Calculated properties

The reaction Si-O + H2O → Si-OH + H-O of one molecule with one Si-O bond in amorphous TiSi2O6 (at one 1.61 Å bond picked as typical, with the attacked Si bonded to 4 O, and the leaving O to 2 Si at an angle of 155° to the bond) was studied in transition-state theory on r2SCAN+rVV10 (remark: not checked against measurements; a learned potential made the glass; other bonds change too; the search is unsure in glasses with a metal; no tunnelling or back reaction), where its log10 of the rate per bond in s⁻¹ (in equilibrium with the gas at 1 bar, 400 °C) equals -4.1 and its log10 of the rate per bond in s⁻¹ (in equilibrium with the gas at 1 bar, 900 °C) equals -0.2.